First-principles data

cubic Mg2C in Fm-3m, #225, -2.25% isotropic strain within the (001) plane | r²SCAN | electron effective mass m* 0.27 m_e